Computed values

a-InGaZnO4 obtained at a quenching rate of 270 K ps⁻¹, O atom (bonded to 2 In, 1 Ga and 1 Zn; 3.39 Å from the defect) at an O vacancy holding two H (charge 0; as two H on metals; the missing O was bonded to 2 In, 1 Ga and 1 Zn; nearest metals Ga at 1.8 Å, In at 2.2 Å, In at 2.3 Å, Zn at 2.3 Å and In at 3.6 Å) / HSE06 on r2SCAN geometries (remark: such values missed their lab check; a learned potential made the glass) / quadrupole coupling C_Q of ¹⁷O: 0.82 MHz